compound & symmetry & system & theory & result \\
\hline
orthorhombic Ge1 O4 V1 & #65 & - & PET-OMat-S (machine-learned potential) & V/N 10.0 Å³ per atom \\
Cu2TiO4 & Fd-3m & - & MACE-MPA-0 (machine-learned potential) & V/N 10.7 Å³ per atom \\
monoclinic Al2 Ti2 W1 & #12 & -1.2% (001) biaxial strain & HSEsol & calculated E_gap 0.00 eV \\
tetragonal Co1 Fe3 Ni1 Pt1 & #99 & - & PET-OMat-S (machine-learned potential) & E_f -0.03 eV per atom \\
rhombohedral Sn1 U1 & #166 & under uniaxial strain of +2.4% in the [0001] direction, other dimensions fixed & r²SCAN & magnetic moment 1.19 μB per atom \\
monoclinic ordered In0.625Ga0.375Bi & #12 & - & PBEsol & V/N 28.1 Å³ per atom \\
trigonal Fe7 Ni2 & #164 & - & rVV10 & E_f 0.05 eV per atom \\
orthorhombic C5 Cr1 Mo2 W2 & #38 & - & r²SCAN & mean density of states in a window of roughly ±0.2 eV centred on EF 0.194 states/eV per atom \\